Simulation summary

| crystal | space group | case | method | result |
|---|---|---|---|---|
| SnTi2 | #194 | - | vdW-DF3-opt2 | density of states within about 0.4 eV of the Fermi level 0.942 states/eV per atom |
| Al3PdY3Si2 | - | slab cut parallel to the (10-10) plane, thickness t ≈ 12 Å (ordered-cell indices), La substitution at the outermost Y sites | r²SCAN | work function 2.12 eV |